We ran r²SCAN+rVV10 on the (001) surface of tetragonal Ba4Bi2O (I4mm) and found that its specific surface energy is 0.43 J/m^2.

When the (130) surface of orthorhombic Mg7CrSn4N12 (Pmn2_1) (spin-restricted) is calculated with DFT (r2SCAN), the specific surface energy is 1.55 J/m^2.